Computed values

Formula  Case  Theory  Remark  Result
β-Si3N4(0001) with 6.0 NH2 and 6.0 NH per nm²  etch step (*N)2(*NH)SiF + H2S(g) → (*N)2SiF(SH)···*NH2 (H2S adding across the Si-N back bond (to *NH)), 1.50 nm² cell  transition-state theory on rev-vdW-DF2//r²SCAN+rVV10  r2SCAN+rVV10 missed its lab check on barriers  log10 reaction rate (s⁻¹ per free site, from gas, 1 Torr, 25 °C) -17.8; log10 reaction rate (s⁻¹ per free site, from gas, 1 Torr, 250 °C) -9.6; log10 reaction rate (s⁻¹ per free site, from gas, 1 Torr, 600 °C) -5.0; log10 of the rate constant in s⁻¹ for reaction from the adsorbed state at 25 °C -12.2; log10 of the rate constant in s⁻¹ for reaction from the adsorbed state at 250 °C -2.4; log10 of the rate constant in s⁻¹ for reaction from the adsorbed state at 600 °C 2.8
α-cristobalite SiO2(101) with 4.9 single silanols per nm²  etch step (*O)3Si(OH) + HF(g) → (*O)2SiF(OH) + *OH (HF breaking the Si-O back bond, with a neighbouring group of the surface as the proton's relay), 1.63 nm² cell  transition-state theory on ωB97M-V//r²SCAN+rVV10  r2SCAN+rVV10 missed its lab check on barriers; a lower path may exist  log10 of the rate per empty site in s⁻¹ for gas-phase reactant at 1 Torr crossing the barrier at 25 °C -24.2; log10 of the rate per empty site in s⁻¹ for gas-phase reactant at 1 Torr crossing the barrier at 250 °C -13.0; log10 of the rate per empty site in s⁻¹ for gas-phase reactant at 1 Torr crossing the barrier at 600 °C -7.1; log10 of the rate constant (s⁻¹) from the adsorbed state at 25 °C -23.7; log10 of the rate constant (s⁻¹) from the adsorbed state at 250 °C -8.4; log10 of the rate constant (s⁻¹) from the adsorbed state at 600 °C -0.3
clean Si(001)-2×1  reaction Si2Cl6(g) → Si2Cl5* + Cl* (dissociative adsorption; the two halves go to the two atoms of one dimer) at whichever two nearby dimer atoms give the lowest path (bare Si and bare Si), 2.36 nm² cell  transition-state theory on RPBE//r²SCAN+rVV10  r2SCAN+rVV10 missed its lab check on barriers; a lower path may exist  base-10 logarithm of the per-site rate (s⁻¹, per free site) of barrier crossing from the gas at 1 Torr and 400 °C -4.5; base-10 logarithm of the per-site rate (s⁻¹, per free site) of barrier crossing from the gas at 1 Torr and 600 °C -3.3; base-10 logarithm of the per-site rate (s⁻¹, per free site) of barrier crossing from the gas at 1 Torr and 800 °C -2.6; base-10 logarithm of the per-site rate (s⁻¹, per free site) of barrier crossing from the gas at 1 Torr and 1000 °C -2.0
(111)-oriented germanium in which every top surface atom carries one H atom  etch step (*Ge)3GeH + HF(g) → (*Ge)3GeF + H2(g) (HF replacing H), supercell cross-section 1.25 nm²  transition-state theory on RPBE//r²SCAN+rVV10  r2SCAN+rVV10 missed its lab check on barriers  log10 reaction rate (s⁻¹ per free site, from gas, 1 Torr, 25 °C) -19.6; log10 reaction rate (s⁻¹ per free site, from gas, 1 Torr, 250 °C) -9.6; log10 reaction rate (s⁻¹ per free site, from gas, 1 Torr, 600 °C) -4.2
unpassivated, adsorbate-free Si(001) surface, 2×1  reaction SiH3CH3(g) → SiH2CH3* + H* (dissociative adsorption; SiH2CH3 goes to the Ge atom and H to the Si atom) at neighbouring atoms of two dimers in one row (bare Si and bare Ge), periodic surface cell, 2.36 nm²  transition-state theory on RPBE//r²SCAN+rVV10  r2SCAN+rVV10 missed its lab check on barriers; a state with two lone dangling bonds may have a lower, spin-polarized form  base-10 logarithm of the per-site rate (s⁻¹, per free site) of barrier crossing from the gas at 1 Torr and 400 °C -2.9; base-10 logarithm of the per-site rate (s⁻¹, per free site) of barrier crossing from the gas at 1 Torr and 600 °C -1.8; base-10 logarithm of the per-site rate (s⁻¹, per free site) of barrier crossing from the gas at 1 Torr and 800 °C -1.0; base-10 logarithm of the per-site rate (s⁻¹, per free site) of barrier crossing from the gas at 1 Torr and 1000 °C -0.4
otherwise H-covered Si(001)-2×1, with one C atom just under the site  reaction SiH2Cl2(g) → SiH2Cl* + Cl* (dissociative adsorption) at the two atoms of one dimer (bare Si and bare Si), 2.36 nm² cell  transition-state theory on HSE06-D3(BJ)//r²SCAN+rVV10 with a ωB97M-V cluster correction  r2SCAN+rVV10 missed its lab check on barriers  base-10 logarithm of the per-site rate (s⁻¹, per free site) of barrier crossing from the gas at 1 Torr and 400 °C 4.3; base-10 logarithm of the per-site rate (s⁻¹, per free site) of barrier crossing from the gas at 1 Torr and 600 °C 3.7; base-10 logarithm of the per-site rate (s⁻¹, per free site) of barrier crossing from the gas at 1 Torr and 800 °C 3.3; base-10 logarithm of the per-site rate (s⁻¹, per free site) of barrier crossing from the gas at 1 Torr and 1000 °C 3.0; log10 of the rate constant in s⁻¹ from the adsorbed state at 400 °C 11.2; log10 of the rate constant in s⁻¹ from the adsorbed state at 600 °C 11.3
unpassivated, adsorbate-free Ge(001) surface, 2×1  reaction SiH3CH3(g) → SiH2CH3* + H* (dissociative adsorption; SiH2CH3 goes to the Ge atom and H to the B atom) at the two atoms of one dimer (bare Ge and bare B), periodic surface cell, 2.56 nm²  transition-state theory on RPBE//r²SCAN+rVV10  r2SCAN+rVV10 missed its lab check on barriers; a barrierless path may exist; a higher saddle may lie on the way; a lower path may exist; the saddle covers only a later part of the step; the saddle may be that of another motion  base-10 logarithm of the per-site rate (s⁻¹, per free site) of barrier crossing from the gas at 1 Torr and 300 °C 0.0; base-10 logarithm of the per-site rate (s⁻¹, per free site) of barrier crossing from the gas at 1 Torr and 400 °C 0.3; base-10 logarithm of the per-site rate (s⁻¹, per free site) of barrier crossing from the gas at 1 Torr and 500 °C 0.5
bare GaN(0001)-2×2 surface with Ga adatoms  reaction PH3(g) → PH2* + H* (dissociative adsorption; PH2 goes to the Ga rest atom and H to the Ga adatom) at an adatom and the nearest rest atom (bare Ga and bare Ga), periodic surface cell, 1.05 nm²  transition-state theory on r²SCAN+rVV10  this method missed its lab check on barriers  base-10 logarithm of the per-site rate (s⁻¹, per free site) of barrier crossing from the gas at 1 Torr and 900 °C 4.7; base-10 logarithm of the per-site rate (s⁻¹, per free site) of barrier crossing from the gas at 1 Torr and 1100 °C 4.5; log10 of the rate constant in s⁻¹ from the adsorbed state at 700 °C 9.7; log10 of the rate constant in s⁻¹ from the adsorbed state at 900 °C 10.3; log10 of the rate constant in s⁻¹ from the adsorbed state at 1100 °C 10.7
anatase TiO$_{2}$(101) covered with 10.3 F per nm²  ligand transfer F* + SiCl2(CH3)2 → Cl* + SiFCl(CH3)2, which hands Cl to a top Ti atom (originally bonded to 4 O and 2 F), 1.16 nm^2 surface supercell  transition-state theory on HSE06-D3(BJ)//r²SCAN+rVV10  r2SCAN+rVV10 missed its lab check on barriers  log10 of the rate per empty site in s⁻¹ for gas-phase reactant at 1 Torr crossing the barrier at 150 °C -11.5; log10 of the rate per empty site in s⁻¹ for gas-phase reactant at 1 Torr crossing the barrier at 250 °C -9.2; log10 of the rate per empty site in s⁻¹ for gas-phase reactant at 1 Torr crossing the barrier at 350 °C -7.7; log10 of the rate constant (s⁻¹) from the adsorbed state at 150 °C -4.8; log10 of the rate constant (s⁻¹) from the adsorbed state at 250 °C -1.7; log10 of the rate constant (s⁻¹) from the adsorbed state at 350 °C 0.5